AlAuTe<sub>2</sub> in P-3m1 by r2SCAN+rVV10 → DOS within ~0.2 eV of E<sub>F</sub> 0.319 states/eV per atom, mean Fermi speed 6.431 10⁵ m/s
Mn2FePtNi4 in Pmm2 by PBEsol → DOS within ~0.2 eV of E<sub>F</sub> 1.197 states/eV per atom, spin polarization near E<sub>F</sub> 22.89 %, largest on-site spin moment 3.013 Bohr magnetons
SrPd2As2 in I4/mmm by WC → DOS within ~0.2 eV of E<sub>F</sub> 0.399 states/eV per atom
AlCo<sub>2</sub>Nb in P4/mmm by r2SCAN → DOS within ~0.2 eV of E<sub>F</sub> 0.672 states/eV per atom, mean Fermi speed 4.229 10⁵ m/s
SnFe<sub>3</sub> in Fm-3m by PBEsol → DOS within ~0.2 eV of E<sub>F</sub> 0.882 states/eV per atom, mean Fermi speed 3.323 10⁵ m/s, spin polarization near E<sub>F</sub> -42.35 %, largest on-site spin moment 2.589 Bohr magnetons [experiment: SnFe3 (D0_19, P63/mmc): ordered moment = 2.27 μB (for Fe, 77 K)]
ScP2S4Br in P4/mmm by LDA → DOS within ~0.2 eV of E<sub>F</sub> 0.287 states/eV per atom
MoTa in R-3m, +3% equibiaxial strain in (0001) by LAK → DOS within ~0.2 eV of E<sub>F</sub> 0.832 states/eV per atom
titanium disulfide in P-3m1 by WC → DOS within ~0.2 eV of E<sub>F</sub> 0.192 states/eV per atom, mean Fermi speed 3.462 10⁵ m/s
VMnP<sub>2</sub> in P-3m1 by r2SCAN → DOS within ~0.2 eV of E<sub>F</sub> 0.515 states/eV per atom, mean Fermi speed 3.100 10⁵ m/s, spin polarization near E<sub>F</sub> -23.25 %, largest on-site spin moment 2.589 Bohr magnetons
Ag in Fm-3m by PBE → DOS within ~0.2 eV of E<sub>F</sub> 0.258 states/eV per atom, mean Fermi speed 14.43 10⁵ m/s
Mo2Pt3Pd in Pmm2, +2% biaxial strain in the (001) plane, other dimensions held by PBEsol → DOS within ~0.2 eV of E<sub>F</sub> 0.648 states/eV per atom, energy difference ΔE with respect to the unstrained lattice 23.63 meV atom⁻¹, half-trace of the in-plane stress tensor (compression negative) 12.52 GPa
ZnAuGe2 in Pmn21 by PBEsol → DOS within ~0.2 eV of E<sub>F</sub> 0.406 states/eV per atom
niobium dioxide in I4<sub>1</sub>/amd, -1.5% equibiaxial strain in (110) by r2SCAN → DOS within ~0.2 eV of E<sub>F</sub> 0.230 states/eV per atom, energy difference ΔE with respect to the unstrained lattice 5.018 meV atom⁻¹, half-trace of the in-plane stress tensor (compression negative) -4.285 GPa
ZnLi<sub>3</sub> in Fm-3m, lattice parameters set to Li<sub>3</sub>Au values by PBEsol → DOS within ~0.2 eV of E<sub>F</sub> 0.443 states/eV per atom, mean Fermi speed 7.526 10⁵ m/s, VRH shear modulus G 10.40 GPa, aggregate Young's modulus Y (VRH) 28.04 GPa, elastic stiffness c11 34.02 GPa, elastic stiffness c12 29.03 GPa
CoFe<sub>2</sub>Mn in Pmmm by LDA (VWN) → DOS within ~0.2 eV of E<sub>F</sub> 1.985 states/eV per atom, mean Fermi speed 2.302 10⁵ m/s, largest on-site spin moment 0.000 Bohr magnetons
Al<sub>5</sub>CoW<sub>2</sub> in P4/mmm by AM05 → DOS within ~0.2 eV of E<sub>F</sub> 0.437 states/eV per atom, spin polarization near E<sub>F</sub> -55.32 %, largest on-site spin moment 1.245 Bohr magnetons
cubic CaRuO3 in Pm-3m by PW91 (remark: not the ground state) → DOS within ~0.2 eV of E<sub>F</sub> 0.422 states/eV per atom, spin polarization near E<sub>F</sub> -6.74 %, largest on-site spin moment 1.204 Bohr magnetons
Ga<sub>4</sub>AgPt in P4/mmm by LDA → DOS within ~0.2 eV of E<sub>F</sub> 0.385 states/eV per atom
PbGe<sub>2</sub>C in P3m1, at p = 2 GPa by rev-vdW-DF2 → DOS within ~0.2 eV of E<sub>F</sub> 0.489 states/eV per atom
tetragonal molybdenum monoboride, -2.4% equibiaxial strain in (001) by LDA (remark: doubtful: the average over energy may be far from the value at the Fermi level itself, and can even change the other way) → DOS within ~0.2 eV of E<sub>F</sub> 0.319 states/eV per atom
WPtS<sub>4</sub> in P2/m by rev-vdW-DF2 → DOS within ~0.2 eV of E<sub>F</sub> 0.475 states/eV per atom
AgFeNiAl in F-43m by LDA (remark: doubtful) → DOS within ~0.2 eV of E<sub>F</sub> 0.933 states/eV per atom, spin polarization near E<sub>F</sub> -59.88 %
Ta3W2C5 in R-3m, at 4 GPa by PBEsol (remark: doubtful) → DOS within ~0.2 eV of E<sub>F</sub> 0.321 states/eV per atom
Nb2CAl in R-3m by PBE → DOS within ~0.2 eV of E<sub>F</sub> 0.558 states/eV per atom, mean Fermi speed 4.075 10⁵ m/s
W3Ag in P2/m by LAK → DOS within ~0.2 eV of E<sub>F</sub> 0.597 states/eV per atom, mean Fermi speed 3.866 10⁵ m/s
Co3Au in Pm-3m, +4.5% uniaxial strain along [111] by optB88-vdW → DOS within ~0.2 eV of E<sub>F</sub> 1.074 states/eV per atom, mean Fermi speed 3.225 10⁵ m/s, spin polarization near E<sub>F</sub> -73.78 %, largest on-site spin moment 1.659 Bohr magnetons
SnMoTe<sub>4</sub> in P2/m by optB88-vdW → DOS within ~0.2 eV of E<sub>F</sub> 0.674 states/eV per atom, VRH shear modulus G 17.71 GPa, aggregate Young's modulus Y (VRH) 45.17 GPa, Hill-averaged Poisson ratio 0.275
In<sub>2</sub>Cu<sub>3</sub>Ag<sub>3</sub> in Pm by PBEsol → DOS within ~0.2 eV of E<sub>F</sub> 0.301 states/eV per atom
NbTa<sub>2</sub>VN<sub>4</sub> in P3m1, lattice parameters set to ZrTa<sub>2</sub>NbN<sub>4</sub> values by rev-vdW-DF2 → DOS within ~0.2 eV of E<sub>F</sub> 0.404 states/eV per atom, largest on-site spin moment 0.088 Bohr magnetons
hcp copper in P6<sub>3</sub>/mmc, (0001)-plane biaxial strain: +2%, cell clamped out of plane by PBE → DOS within ~0.2 eV of E<sub>F</sub> 0.330 states/eV per atom, mean Fermi speed 9.846 10⁵ m/s, half-trace of the in-plane stress tensor (compression negative) 5.760 GPa
Ru<sub>6</sub>NbTa in P4/mmm, [100] axis strained uniaxially by +1.5% by PW91 → DOS within ~0.2 eV of E<sub>F</sub> 1.173 states/eV per atom
PdPtSi<sub>2</sub> in Pmn2<sub>1</sub>, at p = 6 GPa by PBE → DOS within ~0.2 eV of E<sub>F</sub> 0.234 states/eV per atom